When the (001) surface of ScZrCoSi2 (space group C2/m) (8.2 Å film) is calculated with MACE-MPA-0 (machine-learned potential), the surface formation energy is 1.89 J m-2.